First-principles data

MgN2Sc2Y4Zn [No. 139] | DFT-r2SCAN | computed band gap Eg 0.00 eV
CsKO [No. 129] | DFT-HSE06 | density 3.689 g/cm³ | average nearest-neighbour interatomic distance 2.590 Å | lattice parameter along the a axis 5.017 Å | length of lattice vector c 6.725 Å | average distance from the Cs site to its 8 nearest neighbors 3.258 Å
Al2NP [No. 115] | GW (G0W0 from r²SCAN) | computed minimum direct band gap 2.958 eV
AgInZr2 [No. 65] | DFT-PBEsol | ΔEf -0.24 eV/atom
CaCdAg4 [F-43m] | r²SCAN-L | ΔEf -0.18 eV/atom
LiSTeY [No. 156] | DFT-r2SCAN | CBM effective mass 0.89 m_0
AuTi7 [No. 123] | PET-OMAD-S (machine-learned potential) (remark: doubtful: it relaxed to a cell whose proportions differ from the given one's by over 8%) | atomic volume 16.4 Å^3/atom
rhombohedral Sb, (11-20) in-plane biaxial strain of +0.5% | r²SCAN+D3(BJ)-ATM (remark: doubtful: the k-mesh, or the interpolation on it, may be too coarse) | electronic density of states near the Fermi level (within about 0.2 eV) 0.052 states/eV per atom
CdMg7O8 [No. 156] | DFT (LDA) (remark: doubtful: it includes the strain energy of another functional's geometry) | ΔEf -2.75 eV/atom
CuSnY2 [No. 123] | PET-OMAD-S (machine-learned potential) | elastic tensor component C44 45.61 GPa | Poisson's ratio (Hill) 0.307 | longitudinal sound speed in the polycrystalline material 4.051 km s⁻¹ | shear sound speed (polycrystalline) 2.139 km s⁻¹ | Debye temperature (elastic) 250.0 K
STi [No. 187] | HISS+SOC | lowest optical phonon frequency at Γ (imaginary shown as negative) 345.1 cm^-1
Cd2Mg3Te6Zn [No. 1] | DFT-r2SCAN | longitudinal sound speed in the polycrystalline material 3.582 km s⁻¹ | shear sound speed (polycrystalline) 1.792 km s⁻¹ | Debye temperature (elastic) 186.0 K
Hf3S2Zr [No. 164] | optPBE-vdW | ΔEf -1.10 eV/atom
Al3As3GaSb [No. 156] | MS2 | harmonic mean of the directional hole effective masses 0.276 m_0
AsLaNi [No. 109] | DFT-PBEsol | ΔEf -1.08 eV/atom
Hf2S4Se6Sn3 [No. 156] | evGW0@r²SCAN | computed minimum direct band gap 1.884 eV